Q: What does r²SCAN give for VUC2(10-14) surface [R-3m, No. 166]?
A: The vacuum work function is 2.86 eV.

Experimentally, Ga (orthorhombic, Cmce) has a work function of 4.2 eV.
Q: What does r²SCAN+rVV10 give for α-elemental gallium(100) surface?
A: The vacuum work function is 4.50 eV.